First-principles data

Calculations on imidazole adsorbed on a-Si₃N₄ with 4.3 NH₂/nm² and 4.3 NH/nm² (1.16 nm² cell) with optB88-vdW//r2SCAN+rVV10 (remark: not checked against measurements; one patch of a glass that a learned potential made; the slab has a lower form) yield an energy of molecular adsorption, with negative values meaning bound of -1.00 eV.
With optB88-vdW//r2SCAN+rVV10, we obtain for bis(tert-butylimido)bis(dimethylamido)molybdenum adsorbed on a full inhibitor layer of acetic acid (bound by AcOH + OH* → C2H3O2* + H2O; 3.4 per nm²), less one molecule per cell, on amorphous SiO₂ with 4.1 OH/nm² (1.45 nm² cell) (remark: not checked against measurements; one patch of a glass that a learned potential made; the slab has a lower form) an energy of molecular adsorption, with negative values meaning bound of -1.30 eV.
With optB88-vdW//r2SCAN+rVV10, we obtain for tris(dimethylamino)silane adsorbed on a full inhibitor layer of butanethiol (bound by BuSH → C4H9* + S* + ½ H2; 2.7 per nm²) on clean W(110) surface (1.48 nm² cell) (remark: not checked against measurements) an energy of molecular adsorption, with negative values meaning bound of -1.09 eV.
Calculations on TiCl4 adsorbed on clean Ru(0001) surface (1.01 nm² cell) with RPBE//r2SCAN+rVV10 (remark: not checked against measurements) yield an energy of molecular adsorption, with negative values meaning bound of -0.90 eV.
With r2SCAN+rVV10, we obtain for bis(cyclopentadienyl)dimethylhafnium adsorbed on a full inhibitor layer of aniline (bound by aniline + OH* → C6H6N* + H2O; 4.2 per nm²), less one molecule per cell, on amorphous HfO₂ with 6.7 OH/nm² (1.19 nm² cell) (remark: not checked against measurements; one patch of a glass that a learned potential made) an energy of molecular adsorption, with negative values meaning bound of -0.79 eV.